Computed values

When the homogeneous gas reaction SiF4 + SiF2 → SiF3SiF3 (bond insertion) is calculated with ωB97X-D3(BJ), the R_Si–F (reacting bond in reactant 1) is 1.57 Å, the Mayer bond order (MBO) of the reactive Si–F bond in the first reactant is 1.20 and the Hirshfeld atomic charge on silicon in reactant 1 is 0.69 e.

We ran r2SCAN meta-GGA on a Ga vacancy with added H near the interface of amorphous SiO2 on β-Ga2O3(-201) (2.5 Å into the β-Ga2O3 from interface 1) (remark: one site in one model; this method missed its lab check) and found that its O–H interatomic distance, q = 0 is 0.974 Å, its ωe of the O-H stretch, charge state 0 is 3600 cm^-1, its O-H stretching-mode wavenumber including anharmonicity, charge state 0 is 3413 cm^-1, its harmonic ν(O-D) at q = 0 is 2621 cm^-1 and its anharmonic O–D stretching-mode wavenumber (q = 0) is 2521 cm^-1.

When an O vacancy near the interface of a-Al2O3 on ML WSe2 (within a-Al2O3, 1.7 Å beyond interface 1, first shell of 3 Al) is calculated with HISS (remark: one site in one model; not converged with the cell's size; a lower structure may be missing; the same calculation in HSE06 missed its lab check), the effective correlation energy U_eff at charge state +1 is -0.57 eV.

When a free-standing 1.03 nm diameter [10-10] nanowire of Pd2Al3 in P-3m1 (38 atoms per repeat, as Al22Pd16) is calculated with RPBE on rescaled r²SCAN geometries, the electronic density of states at the Fermi energy, N(EF) is 0.316 states/(eV atom).

When (001) cleavage through a layer of substitutional As on Si sites in MoSi2 in I4/mmm (C11b structure, 2.44 As per nm² or 1 per 4 primitive cells of the plane, charge-neutral cell, cleaved between atomic planes 1.33 Å apart, Si-terminated on both sides) is calculated with r2SCAN meta-GGA, the cleavage stress σ at an opening of 2.2 Å (unrelaxed) is 4.10 GPa.

When the etch step *GaF3 + *O + HF(g) + H2O(g) → *GaF3-F + *O-H + H2O(g) (HF splitting its H-F bond over GaF3 and O, with H2O as the proton's relay) on β-Ga2O3(010) fluorinated to 2.9 terminal F and 8.7 bridging F per nm² (1.37 nm² surface cell) is calculated with rev-vdW-DF2//r²SCAN+rVV10 (remark: not checked against measurements; a barrierless path may exist; a higher saddle may lie on the way; the product is barely a minimum; the saddle covers only a later part of the step; the saddle covers only part of the step; the surface is metastable, as it has a lower form), the Ea,rev (from adsorbed products) is 0.01 eV.

We ran r2SCAN meta-GGA on the complex formed by hydrogen in an interstitial position and a vacant hafnium site in m-HfO2 (N↑ − N↓ equivalent to 0 μB at q = +1 and 1 μB at q = 0, higher-lying local minimum at q = 0) (remark: one vibration describes it poorly; from an extrapolated curve; such values missed their lab check) and found that its Huang–Rhys factor S for relaxation in charge state +1 from the geometry of charge state 0 is 28.

When the substitutional Mn-F pair (both on Cu sites) in Cu in Fm-3m (108-site cell, d = 4.00 Å (sites 3.57 Å apart), no host neighbours in common) is calculated with PBEsol on rescaled r²SCAN geometries (remark: the same calculation in r2SCAN missed its lab check on indium's pairs in Cu and Ag), the binding energy of the complex (positive if association is favoured) is -0.014 eV.

We ran rev-vdW-DF2 on the band of the umbrella of CH3 bonded to N (the lower in wavenumber of 2 such; one mode per cell) at the reacting site after the step SiMe3(NMe2) → SiMe3* + NMe2* on bare (10-10) surface of GaN (cell area 1.0 nm²) (remark: the product may have lower forms) and found that its harmonic frequency is 1368 cm^-1.

We ran DD-r²SCAN on a vacant hafnium site in ordered Hf0.5Zr0.5O2 in Pc (N↑ − N↓ equivalent to 0 μB at q = -2 and 1 μB at q = -3, higher-lying local minimum at q = -3) (remark: a lower electronic state was found; one charge is never the lowest (negative U); from an extrapolated curve; such values missed their lab check) and found that its energy released on relaxing charge state -3 from the equilibrium geometry of charge state -2 to its own is 4.72 eV.

When niobium substituting for silicon in 4H-SiC (orientation-averaged, quasicubic silicon position in the 4H lattice, net charge -1, 2 unpaired e⁻, defect conc. 1 x 10^20 cm^-3, free-carrier scattering not included) is calculated with r²SCAN + T-matrix and Boltzmann transport (remark: this method missed its lab check on dopants that give free carriers; the defect's scattering is probably a little low; leaves out scattering by the defect's spin or reorientation; rough, as its electronic state depends on the k-points), the κ_lat at 300 K with the defect modeled as a pure force-constant perturbation is 236 W/m·K.

When tungsten substituting for gallium in zinc blende GaAs (charge state q = 0, spin S = 1/2, defect density 1×10²⁰ cm⁻³) is calculated with r²SCAN + T-matrix and Boltzmann transport (remark: this method missed its lab check; leaves out scattering by the defect's spin or reorientation; rough, as the forces aren't linear in the displacement; the force constants are rough; sensitive to a small gap between the defect's levels), the κ_lat at 300 K with boundary scattering (L = 20 nm) is 5.64 W/m·K, the κ_lat at 300 K with boundary scattering (L = 100 nm) is 10.9 W/m·K and the κ_lat at 300 K with boundary scattering (L = 1000 nm) is 18.1 W/m·K.